First-principles data

MgCdS2 (R3m), +2% biaxial strain in the (0001) plane, other dimensions held
functional: PBEsol
hole mass (harmonic mean over directions): 0.450 m_e
energy relative to the unstrained cell: 7.262 meV/atom
mean in-plane stress, positive in tension: 2.559 GPa